Computed values

r2SCAN with a full core hole gives an O atom (neighbours Ga at 1.86 Å (which has 5 O), Ga at 1.86 Å (4 O), In at 2.26 Å (6 O), In at 2.53 Å (7 O)) in amorphous indium-gallium oxide (1:1 In:Ga) (pristine, quenched model 4, 1 eV broadening, energies calibrated against the measured ZnO peak) (remark: not checked against measurements; a learned potential made the glass) a σ<sub>peak</sub> (O K-edge absorption, 1st of 3 peaks) of 1.11 Mb, an O K-edge XAS peak cross-section (peak 2 of 3) of 1.00 Mb and a peak absorption cross section σ<sub>peak</sub> at the oxygen K edge (3rd peak out of 3) of 0.58 Mb.

r2SCAN with half a core hole predicts that an O atom (neighbours Zn at 1.93 Å (which has 4 O), Zn at 1.97 Å (5 O), Zn at 2.03 Å (4 O), Zn at 2.03 Å (5 O)) in melt-quenched amorphous InGaZnO<sub>4</sub> (quench rate 270 K/ps) (no defects, quench no. 3, restructured to lower energy, spectral broadening 1 eV, energy calibration based on the experimental peak position of ZnO) (remark: not checked against measurements; a learned potential made the glass) has an O K-edge XANES peak cross-section (only peak) of 1.87 Mb.

r2SCAN with a full core hole predicts that an O atom (neighbours In at 2.07 Å (which has 5 O), In at 2.16 Å (6 O), In at 2.20 Å (6 O)) in amorphous In-Ga-Zn-O (In:Ga:Zn = 5:1:6) (pristine, quenched model 2, 1 eV broadening, energies calibrated against the measured ZnO peak) (remark: not checked against measurements; a learned potential made the glass) has a σ<sub>peak</sub> (O K-edge absorption, 1st of 4 peaks) of 0.88 Mb, an O K-edge XAS peak cross-section (peak 2 of 4) of 0.94 Mb, a peak absorption cross section σ<sub>peak</sub> at the oxygen K edge (3rd peak out of 4) of 0.70 Mb and an O K-edge absorption cross section at the 4th of 4 peaks of 0.31 Mb.

LAK with a full core hole on r2SCAN geometries gives an O atom (neighbours Ga at 1.86 Å (which has 4 O), Zn at 2.09 Å (4 O), In at 2.13 Å (5 O), In at 2.39 Å (6 O)) in amorphous In-Ga-Zn-O (In:Ga:Zn = 1:3:2) (pristine, quenched model 2, 1 eV broadening, energies calibrated against the measured ZnO peak) (remark: not checked against measurements; a learned potential made the glass) a σ<sub>peak</sub> (O K-edge absorption, 1st of 2 peaks) of 1.03 Mb and an O K-edge XAS peak cross-section (peak 2 of 2) of 1.01 Mb.

LAK with a full core hole on r2SCAN geometries predicts that an O atom (neighbours Zn at 1.84 Å (which has 3 O), Zn at 1.95 Å (4 O), Zn at 2.16 Å (5 O), In at 2.21 Å (6 O)) in amorphous In-Ga-Zn-O (In:Ga:Zn = 1:1:2) (pristine, quenched model 1, 1 eV broadening, energies calibrated against the measured ZnO peak) (remark: not checked against measurements; a learned potential made the glass) has a σ<sub>peak</sub> (O K-edge absorption, 1st of 3 peaks) of 0.87 Mb, an O K-edge XAS peak cross-section (peak 2 of 3) of 0.78 Mb and a peak absorption cross section σ<sub>peak</sub> at the oxygen K edge (3rd peak out of 3) of 0.43 Mb.

r2SCAN with a full core hole gives an O atom (of a hydroxyl; neighbours Zn at 2.13 Å (which has 5 O), In at 2.20 Å (6 O), In at 2.28 Å (5 O); H at 1.003 Å; 1.0 Å from the defect) at interstitial H (charge +1; as a hydroxyl; nearest metals Zn at 2.4 Å, In at 2.6 Å, Ga at 2.6 Å, In at 2.7 Å and In at 2.8 Å) in amorphous In-Ga-Zn-O (In:Ga:Zn = 10:1:1) (broadened by 1 eV, energy scale aligned to the experimental peak of ZnO) (remark: not checked against measurements; a learned potential made the glass) a σ<sub>peak</sub> (O K-edge absorption, 1st of 2 peaks) of 0.91 Mb and an O K-edge XAS peak cross-section (peak 2 of 2) of 1.51 Mb.

r2SCAN with half a core hole predicts that the mean spectrum of 8 random O atoms in amorphous In-Ga-Zn-O (In:Ga:Zn = 4:2:3) (pristine, quenched model 4, 1 eV broadening, energies calibrated against the measured ZnO peak) (remark: not checked against measurements; a learned potential made the glass) has an O K-edge XANES peak cross-section (only peak) of 0.97 Mb.

LAK with a full core hole on r2SCAN geometries gives an O atom (neighbours Zn at 1.96 Å (which has 4 O), Zn at 1.99 Å (4 O), Zn at 2.06 Å (5 O), In at 2.12 Å (5 O)) in amorphous indium-zinc oxide (1:3 In:Zn) (pristine, quenched model 2, 1 eV broadening, energies calibrated against the measured ZnO peak) (remark: not checked against measurements; a learned potential made the glass) a σ<sub>peak</sub> (O K-edge absorption, 1st of 2 peaks) of 0.92 Mb and an O K-edge XAS peak cross-section (peak 2 of 2) of 0.69 Mb.